Calculated properties

According to r²SCAN+rVV10, Ba₃Zn₂P₄ (C2/m) has a bulk modulus of 52 GPa.